* CdTe, vacancy–As complex (V_Te–As_Te), charge +1, atom: Cd with 1 As at 2.54 Å and 2 Te at 2.81 Å, 2.5 Å from the defect: HSE06 ΔSCF on r²SCAN geometries (remark: such values missed their lab check, which had only other elements) Cd 3d XPS chemical shift relative to the defect-free host 0.28 eV